Simulation summary

According to r2SCAN meta-GGA, Nb3Pd2 intermetallic (I4/mmm, no. 139) (remark: elastically unstable) has a single-crystal elastic constant C11 of 348 GPa, a single-crystal elastic constant C12 of 110 GPa, a single-crystal elastic constant C13 of 132 GPa, a single-crystal elastic constant C33 of 341 GPa, a single-crystal elastic constant C44 of 81.6 GPa and a single-crystal elastic constant C66 of -12.0 GPa. According to r2SCAN meta-GGA, Sr2WO5 (strontium tungsten oxide) (C2/c, no. 15) has a single-crystal elastic constant C46 of -20.5 GPa. At the r2SCAN meta-GGA level, ErNiAl2 intermetallic (Cmcm, no. 63) shows a single-crystal elastic constant C11 of 190 GPa, a single-crystal elastic constant C12 of 66.2 GPa, a single-crystal elastic constant C13 of 90.0 GPa, a single-crystal elastic constant C22 of 151 GPa, a single-crystal elastic constant C23 of 53.2 GPa and a single-crystal elastic constant C33 of 175 GPa. At the r2SCAN meta-GGA level, Yb5Pt3 (P63/mcm) shows a single-crystal elastic constant C11 of 129 GPa, a single-crystal elastic constant C12 of 55.9 GPa, a single-crystal elastic constant C13 of 41.9 GPa, a single-crystal elastic constant C33 of 89.2 GPa and a single-crystal elastic constant C44 of 27.6 GPa. According to r2SCAN meta-GGA, half-Heusler SnAuMn has a single-crystal elastic constant C11 of 114 GPa, a single-crystal elastic constant C12 of 78.7 GPa and a single-crystal elastic constant C44 of 38.1 GPa. According to r2SCAN+U, AgFeO2 (C2/c) has a single-crystal elastic constant C11 of 291 GPa, a single-crystal elastic constant C12 of 97.3 GPa, a single-crystal elastic constant C13 of 109 GPa, a single-crystal elastic constant C22 of 238 GPa, a single-crystal elastic constant C23 of 72.4 GPa and a single-crystal elastic constant C33 of 239 GPa. At the r2SCAN meta-GGA level, Pt9Ga2Sb (platinum gallium antimonide) (P4/mmm, no. 123) shows a single-crystal elastic constant C11 of 306 GPa, a single-crystal elastic constant C12 of 193 GPa, a single-crystal elastic constant C13 of 192 GPa, a single-crystal elastic constant C33 of 302 GPa, a single-crystal elastic constant C44 of 72.8 GPa and a single-crystal elastic constant C66 of 73.2 GPa. According to r2SCAN+rVV10, C8H5NO8U (C2/c, no. 15) has a single-crystal elastic constant C11 of 41.3 GPa, a single-crystal elastic constant C12 of 19.1 GPa, a single-crystal elastic constant C13 of 27.5 GPa, a single-crystal elastic constant C22 of 133 GPa, a single-crystal elastic constant C23 of 20.1 GPa and a single-crystal elastic constant C33 of 46.3 GPa.